When 4H-silicon carbide (P6₃mc, No. 186) is calculated with r2SCAN meta-GGA, the formation energy from the elements is -0.30 eV atom⁻¹. In experiments on it, the formation enthalpy is -66.6 kJ/mol (4H). We ran r2SCAN meta-GGA on La3Y2Si5 (Amm2) (remark: the magnetic order is undecided) and found that its largest atomic magnetic moment is 0.14 μB, its μ0M is 0.01 T and its abs(P(EF)) is 6 %. We ran r2SCAN+U on BaCo₂RuO₅ (R3̄m, No. 166) and found that its magnetic moment is 0.00 Bohr magnetons per atom. When MgSi2C2O (R3m) is calculated with r2SCAN meta-GGA, the atomic volume is 10.2 Å³/atom. When Zn₄NiO₅ (R3m, No. 160) is calculated with r2SCAN+U, the magnetic moment is 0.00 Bohr magnetons per atom. When In₃O₄ (R3m, No. 160) is calculated with r2SCAN meta-GGA, the density is 6.20 g/cm3, the decomposition energy (negative if stable) is 101 meV atom⁻¹ and the atomization energy per atom is 4.31 eV atom⁻¹. When In2SnSe (R3m) is calculated with r2SCAN+rVV10, the calculated bandgap energy is 0.00 eV. We ran HSE06 hybrid DFT on V2SiO4 (Fddd) and found that its calculated Eg (direct) is 3.31 eV. We ran r2SCAN meta-GGA on W3Sn2 (P-3m1) and found that its density is 11.29 g/cm3, its decomposition energy (negative if stable) is 75 meV atom⁻¹, its atomization energy per atom is 6.01 eV atom⁻¹ and its DOS at EF is 0.27 per eV per atom. We ran HSE06 hybrid DFT on CrOsO₄ (P2₁2₁2, No. 18) and found that its calculated bandgap energy is 1.90 eV. We ran r2SCANh on MgBe2H6 (C2/c) and found that its weight fraction released as H₂ in the first step is 8.33 %. When Ga2NbO5 (P-1) is calculated with r2SCAN meta-GGA, the magnetic moment is 0.02 Bohr magnetons per atom.